Computed values

Crystal  Symmetry  Method  NN Pd–Ga separation [Å]  NN Nd–Pd separation [Å]
NdPdGa  Pnma  r2SCAN  2.64  2.95